Computed values

Q: What does r²SCAN+rVV10 give for monoclinic (P21/c) HfO2 with Al on 3.12% of the cation sites, Y on 3.12% of the cation sites and compensating vacancies on 1.56% of the O sites (stress-free, one quasi-random Hf30AlYO63 cell)?
A: The mean Al charge state from Bader partitioning, positive for electron loss is 2.59 e, the mean Hf charge state from Bader partitioning, positive for electron loss is 2.72 e, the mean Y charge state from Bader partitioning, positive for electron loss is 2.24 e and the mean O charge state from Bader partitioning, positive for electron loss is -1.37 e.

Task: estimate the r²SCAN+rVV10 result for AlN:Mg,Si (16.7 and 16.7 cat%, respectively), layered hexagonal structure with the layers fixed flat (epitaxially strained to the (0001) plane of the wurtzite phase at +2% biaxial strain, single Al32Mg8Si8N48 SQS).
Answer: mean Al charge state from Bader partitioning, positive for electron loss 2.53 e, mean Mg charge state from Bader partitioning, positive for electron loss 1.70 e, mean Si charge state from Bader partitioning, positive for electron loss 3.17 e and mean N charge state from Bader partitioning, positive for electron loss -2.50 e

Task: estimate the r²SCAN+rVV10 result for rock salt AlN with Zn on 12.5% of the cation sites and Ge on 12.5% of the cation sites (stress-free, one quasi-random Al36Zn6Ge6N48 cell).
Answer: mean Al charge state from Bader partitioning, positive for electron loss 2.54 e, mean Ge charge state from Bader partitioning, positive for electron loss 2.18 e, mean Zn charge state from Bader partitioning, positive for electron loss 1.22 e and mean N charge state from Bader partitioning, positive for electron loss -2.33 e

Task: estimate the r²SCAN+rVV10 result for rs-AlN with 8.33 cation% Sr and 8.33 cation% Sn (no applied stress, one SQS realization with cell contents Al40Sr4Sn4N48).
Answer: mean Al charge state from Bader partitioning, positive for electron loss 2.52 e, mean Sn charge state from Bader partitioning, positive for electron loss 2.20 e, mean Sr charge state from Bader partitioning, positive for electron loss 1.38 e and mean N charge state from Bader partitioning, positive for electron loss -2.40 e

Q: What does r²SCAN+rVV10 give for AlN:Mg,Zr (8.33 and 8.33 cat%, respectively), layered hexagonal structure with the layers fixed flat (epitaxially strained to the (0001) plane of the wurtzite phase at +3% biaxial strain, single Al40Mg4Zr4N48 SQS)?
A: The mean Al charge state from Bader partitioning, positive for electron loss is 2.52 e, the mean Mg charge state from Bader partitioning, positive for electron loss is 1.70 e, the mean Zr charge state from Bader partitioning, positive for electron loss is 2.30 e and the mean N charge state from Bader partitioning, positive for electron loss is -2.44 e.